DFT results

| Formula | Symmetry | System | Theory | Remark | Result |
|---|---|---|---|---|---|
| rock-salt PbSe | Fm-3m | Cu on Pb's site, with the pure elements as reservoirs | HSE06 | not checked against measurements | formation energy with the Fermi level at midgap 0.92 eV; q minimizing the formation energy E_f(q) at EF = Eg/2 above the VBM -1 e; ΔEf(q = -1) with the Fermi energy at the VBM 1.28 eV |
| ordered Mg₀.₅Zn₀.₅Se | P4̄m2, #115 | Ar at an interstitial site (Arᵢ), chemically ordered alloy, elemental reservoirs (Δμi = 0 for all species) | HSE06 | a lower state may be missing; not checked against measurements | formation energy with the Fermi level at midgap 3.35 eV; q minimizing the formation energy E_f(q) at EF = Eg/2 above the VBM 0.00 e; ΔEf(q = +2) with the Fermi energy at the VBM 1.84 eV; ΔEf(q = 0) with the Fermi energy at the VBM 3.35 eV |